Crystal & Space group & Theory & Calculated energy band gap [eV] & observed \\
\hline
ordered AlP$_{0.5}$As$_{0.5}$ & P3m1, no. 156 & HSEsol & 1.90 & - \\
rock-salt CaS & Fm-3m & GLLB-SC & 4.72 & band gap 4.41 eV \\